{"compound": "the reaction CH4* → CH3* + H* on Ni-terminated δ-Ni2Si(100) (axes b < a < c)", "method": "RPBE//rev-vdW-DF2", "barrier height from the adsorbed reactant to the transition state [eV]": 0.91, "transition-state energy referenced to the vapor-phase reactant [eV]": 1.00}
{"compound": "cuprite cuprous oxide", "system": "Bi atom occupying a Cu lattice site (Bi_{Cu})", "method": "G0W0@r2SCAN + r2SCAN relaxation energies", "remark": "spin-orbit coupling matters here, and is left out; not converged with the cell's size; not checked against measurements", "trap level E_t − E_v (+2/+1) [eV]": 0.04}
{"compound": "amorphous In-Ga-Zn oxide (In:Ga:Zn = 3:1:1)", "system": "In atom (bonded to 6 O at 2.05 to 2.47 Å), defect-free, quenched sample 4", "method": "HSE06 on r2SCAN geometries", "remark": "such values missed their lab check, which had only other elements; a learned potential made the glass", "QCC C_Q for In-115 [MHz]": 212}
{"compound": "e + CFClI → Cl + CFI+ + 2e (dissociative ionization, gas phase)", "method": "r2SCAN-D4//ωB97X-D3(BJ)", "remark": "not checked against measurements", "reaction threshold energy from thermochemistry at 0 K [eV]": 12.04}
{"compound": "Si(100)-(2×1), with one Cl on each dimer atom", "system": "reaction B2H6 → B2H5* + H* (opening one of the surface's Si-Si bonds), 1.18 nm² cell, gas at 10 Pa", "method": "transition-state theory on ωB97M-V//r2SCAN+rVV10", "remark": "r2SCAN+rVV10 missed its lab check on sticking probabilities; with estimated vibrations", "common logarithm of the forward reaction rate coefficient (per second, from the adsorbed state) at 250 °C": -14.1}
{"compound": "W single atom on pristine GaSe monolayer, free-standing", "system": "at the transition state for passing through", "method": "r2SCAN+rVV10", "remark": "the spin state depends on the k-mesh; the top is a crossing of two electronic states", "μ_W (Hirshfeld) [μB]": 4.38, "N↑ − N↓ [μB]": 4}
{"compound": "dimerized Si0.5Ge0.5(100)-(2×1) with all dimer atoms singly capped by fluorine", "system": "etch step (*Si)SiF3 + HF(g) → *SiH + SiF4(g) (HF breaking the last Si-Si back bond; once the site has reacted with 2 F2), at the Si that starts bonded to F at 1.56, F at 1.58, F at 1.59 and Si at 2.34 Å, whose 2.34 Å bond breaks, 1.22 nm² cell", "method": "r2SCAN+rVV10", "remark": "may include the relief of strain in an etched pit; one random arrangement of the alloy; other bonds change too", "outward surface dipole change per cell from before to after the step, with any gas-phase product removed [e Å]": 0.04}
{"compound": "InGaZnO4 with an amorphous structure", "system": "Ga atom (neighbours O at 1.81, 1.83, 1.86 and 1.90 Å; nearest metal Zn at 2.93 Å; 3.64 Å from the defect) at interstitial H (charge +1; as a hydroxyl; nearest metals In at 2.6 Å, In at 2.7 Å, Ga at 3.0 Å, Ga at 3.0 Å and Zn at 3.4 Å)", "method": "HSE06 ΔSCF on r2SCAN geometries", "remark": "not checked against measurements; a learned potential made the glass; without the cell's charged background, about 0.2 eV higher per unit of positive charge", "core-electron binding energy shift ΔCEBE of Ga 2p from the Ga mean in the defect-free film [eV]": -0.06}